We ran HSE on the (010) surface of KNaTl2O2 (Cm) (3.5 Å film) and found that its calculated energy gap is 2.5 eV.

When a Cd atom occupying an Y lattice site (CdY) in y-yttrium disilicate (1 in 8) is calculated with MACE-MPA-0+D3(BJ) (machine-learned potential), the ΔE_sub is 7.6 eV.

We ran r²SCAN on the (11-20) surface of SrVZnF6 (P312) (8.1 Å film) and found that its conduction band minimum below the vacuum level is 2.5 eV.

When the Hf5Mn4Ru (110) surface (P4/mmm) (4.4 Å film) is calculated with HSE (remark: doubtful: it includes the strain energy of another functional's geometry), the specific surface energy is 1.7 J m⁻².

We ran PET-MAD-S 1.6 (machine-learned potential) on a neutral vacancy on the Cu sublattice (VCu) (site 3 of 3) in AgCu3Al2 (P3m1) (54-atom cell, from the pure elements) and found that its formation enthalpy is 0.8 eV.

When the cadmium cyanamide (11-20) surface (R-3m) (15.9 Å film) is calculated with HSE, the E_vac − E_VBM is 5.5 eV.

We ran HSE on Ge7S2Se2Te3 (Cm) and found that its calculated widest DOS gap near the Fermi level E_F is 0.613 eV and its calculated ε(lowest unoccupied) − ε(highest occupied) is 0.613 eV.

We ran mBEEF on a neutral vacancy on the Se sublattice (VSe) in lead selenide (P-3m1) (36-atom cell) (remark: doubtful: the cells may differ in a second way, such as a distortion that only some of them made, so their differences needn't come from the stated change) and found that its calculated widest DOS gap near the Fermi level E_F is 0.234 eV and its calculated ε(lowest unoccupied) − ε(highest occupied) is 0.206 eV. As measured, undoped PbSe (halite, Fm-3m) has a band gap of 0.27 eV.

When a neutral B interstitial defect (B_i) in Pt8PdCu2 (P-1) (33-atom cell) is calculated with HSE, the mean density of states in a window of roughly ±0.4 eV centred on E_F is 0.679 states/eV per atom.

We ran r²SCAN on Rh5Pt4 (I4/mmm) and found that its calculated energy gap is 0.0 eV.

When the Cu4MnSe4 (001) surface (I-42m) (11.1 Å film) is calculated with BLYP, the workfunction is 4.1 eV.

When a vanadium atom occupying a Hf lattice site (site 1 of 2) in Hf2Ti2S5Se3 (P3m1) (1 in 8) is calculated with SevenNet-l3i5+D3(BJ) (machine-learned potential), the ΔE_sub is 2.3 eV.

When a Sb atom occupying a Si lattice site (SbSi) (6-fold site) in TiTaSi (P31m) (1 in 9) is calculated with GGA-PBEsol (remark: doubtful: the average over energy may be far from the value at the Fermi level itself, and can even change the other way), the mean density of states in a window of roughly ±0.4 eV centred on E_F is 0.787 states/eV per atom.

When the RbAgO2 (100) surface (Cmcm) (9.3 Å film) is calculated with HSE, the calculated energy gap is 2.4 eV.

We ran optPBE-vdW on the Mg2PtAl (11-20) surface (P6_3/mmc) (10.9 Å film) and found that its calculated energy gap is 0.0 eV.

When FeIr5 (Cm) is calculated with MACE-MPA-0 (machine-learned potential), the cell volume per atom is 14 Å³ per atom.

When the AgCuAl (010) surface (P2_1/m) (11.0 Å film) is calculated with optPBE-vdW (remark: doubtful), the workfunction is 4.8 eV.

We ran r2SCAN+SOC on the SrZn2GeSi (100) surface (I4mm) (6.5 Å film) (remark: doubtful: it includes the strain energy of another functional's geometry) and found that its specific surface energy is 0.9 J m⁻².

When the Pb3CdSeTe3 (010) surface (Amm2) (8.8 Å film) is calculated with HSE, the E_vac − E_VBM is 4.9 eV.

When the (010) surface of V3WRu2 (Cmmm) (6.4 Å film) is calculated with r²SCAN, the specific surface energy is 3.2 J m⁻².

When a (101) film of Pd4Ag3 (about 8 Å thick ({771} on the underlying cubic axes)) is calculated with HSE, the mean density of states in a window of roughly ±0.2 eV centred on E_F is 0.401 states/eV per atom.

When a neutral Rh vacancy in LaRhSi3 (I4mm) (25-atom cell) is calculated with r²SCAN, the mean outward displacement of first-shell atoms from the defect site is -0.023 Å and the maximum host-atom displacement Δr_max is 0.294 Å.

When Al5As3Sb2 (R3m) is calculated with DFT-LDA (remark: doubtful: it includes the strain energy of another functional's geometry), the heat of formation is -0.3 eV/atom.

When the TaRh2 (001) surface (Cmcm) (7.8 Å film) is calculated with HISS, the workfunction is 4.6 eV.

When W6Si3C2N (P2) is calculated with PET-MAD-S 1.6 (machine-learned potential), the heat of formation is 0.0 eV/atom.

When Au substituting for Ta in TaCr2 (Fd-3m) (1 in 8) is calculated with WC, the mean density of states in a window of roughly ±0.4 eV centred on E_F is 0.940 states/eV per atom.

When the (010) surface of Ca2ZrO4 (Pbam) (14.7 Å film) is calculated with GGA-PBEsol, the E_vac − E_VBM is 4.9 eV.

We ran r2SCAN+D3(BJ) on a neutral vacancy on the Se sublattice (VSe) in SnSSe (P6_3mc) (24-atom cell) and found that its mean outward displacement of first-shell atoms from the defect site is 0.007 Å and its maximum host-atom displacement Δr_max is 0.626 Å.

When ZnCdHg4Se2Te4 (C2) is calculated with BEEF-vdW (remark: doubtful: it includes the strain energy of another functional's geometry), the enthalpy of mixing ΔH_mix from the C2 end members CdHg2SeTe2 and ZnHg2SeTe2 is 0.594 meV atom⁻¹.

When the KCoCl3 (10-10) surface (P6_3/mmc) (5.9 Å film) is calculated with r²SCAN, the calculated energy gap is 1.5 eV.

When neutral antisite Al on the Sc sublattice (AlSc) (site 2 of 2) in YSc4AlN6 (C2/m) (36-atom cell) is calculated with r²SCAN (remark: doubtful: the cells may differ in a second way, such as a distortion that only some of them made, so their differences needn't come from the stated change), the calculated widest DOS gap near the Fermi level E_F is 0.818 eV and the calculated ε(lowest unoccupied) − ε(highest occupied) is 0.818 eV.

We ran HSE12 on the Ag4Cu (100) surface (P4/nmm) (7.1 Å film) and found that its calculated energy gap is 0.0 eV.